Simulation summary

4H-SiC (P63mc), interstitial C next to interstitial H, 4H polytype, charge +1, Cs symmetry, local vibrational mode: the 4th highest of 6, a bend or wag of H across its bond to C by r2SCAN => proportion of the vibrational mode's kinetic energy localised on the hydrogen of the defect 0.95, proportion of the vibrational mode's kinetic energy localised on the carbon of the defect 0.02, angle between the c axis and the displacement of the defect H atom 90 deg
diamond cubic Si (Fd-3m), Sn on Si's site next to interstitial C, charge +1, Cs symmetry, local vibrational mode: the 2nd highest of 2 by r2SCAN => proportion of the vibrational mode's kinetic energy localised on the carbon of the defect 0.72, fractional contribution to the mode kinetic energy from a Si neighbour 1.78 Å away from the C of the defect 0.18, fractional contribution to the mode kinetic energy from a Si neighbour 1.83 Å away from the C of the defect 0.08, angular deviation from ⟨111⟩ of the motion of the carbon atom in the defect 26 deg
monoclinic HfO2 (No. 14), C_O-S_O pair, charge +4, at a 3-fold site of O, C1 symmetry, local vibrational mode: the 3rd highest of 3 by r2SCAN (remark: may lie within the host's longitudinal optical band) => mode kinetic energy fraction on O at 1.30 Å from the defect's C 0.42, mode kinetic energy fraction on O at 1.34 Å from the defect's C 0.41, proportion of the vibrational mode's kinetic energy localised on the carbon of the defect 0.11
wurtzite GaN, point defect Si_Ga, charge +1, C3v symmetry, local vibrational mode: the 4th highest of 5, 2-fold degenerate, in a phonon gap by r2SCAN => normalised kinetic energy distribution (KED) weight of the Ga atom contributing less to the mode out of 2 nearby 0.03
alpha-quartz SiO2 (P3221), C on O's site next to C on Si's site, charge 0, C1 symmetry, local vibrational mode: the highest of 3, shared by the defect's C and C by r2SCAN => mode KE fraction carried by the defect C closest to O 0.59, mode kinetic energy fraction on the defect C closest to C 0.33, mode kinetic energy fraction on O at 1.33 Å from the defect's C 0.04, mode kinetic energy fraction on O at 1.34 Å from the defect's C 0.02, polar angle of the atomic motion, measured from c, for the defect C with the shortest C–O distance 12 deg
beta-Si3N4, B_Si-Hf_Si pair, charge -1, C1 but nearly Cs symmetry, local vibrational mode: the highest of 3, in a phonon gap by r2SCAN => fractional contribution to the mode's kinetic energy from the larger contributor of 2 nitrogen atoms 1.58 Å from the defect's boron 0.23, proportion of the vibrational mode's kinetic energy localised on the boron of the defect 0.22, fraction of the mode's kinetic energy on an N atom 1.58 Å from the defect's B (smaller fraction of 2 such atoms) 0.18, mode kinetic energy fraction on N at 1.78 Å from the defect's B 0.03, angle between the c axis and the displacement of the defect B atom 8 deg